Simulation summary

Q: What does r2SCAN meta-GGA give for interstitial Hf in amorphous WN (optimized from starting points in the largest free-volume pockets, avg. over sites) (remark: a learned potential made the glass)?
A: The net Bader charge on Hf in the relaxed resting position is 2.15 e, the Bader atomic volume of Hf in the relaxed resting position is 11.3 Å3, the magnetic moment on Hf at its relaxed site is 0.0 Bohr magnetons and the relaxed NN distance around Hf is 2.12 Å.

Q: What does HSE06 on r²SCAN geometries give for a Ga atom (bonded to 5 O and 1 H; to 4 O without the defect; 1.84 Å from the defect) at an O vacancy holding one H (charge +1; as H on metal; the missing O was bonded to 3 Ga; nearest metals Ga at 1.8 Å, Ga at 2.0 Å, Ga at 2.0 Å, Zn at 3.2 Å and Ga at 3.4 Å) in amorphous Ga-Zn mixed oxide with a molar Ga-to-Zn ratio of 5:1 (remark: such values missed their lab check; a learned potential made the glass; includes a lasting rearrangement of the glass)?
A: The ⁷¹Ga QCC (C_Q) is -21.5 MHz.